{"compound": "S1 Sc4 Se3 Te2", "space_group": "Cm, monoclinic", "method": "rVV10", "mixing enthalpy with respect to R3m Sc2Se2Te and R3m Sc2S2Te [meV per atom]": 4.689}